Computed values

Task: estimate the SOGGA11 result for Fe7Ni2 in P-3m1, no. 164.
Answer: net magnetization 2.19 μ_B/atom

Q: What does HSE06 hybrid DFT give for Cr2O5Sr2 in Pmmm, no. 47?
A: The net magnetization is 0.66 μ_B/atom.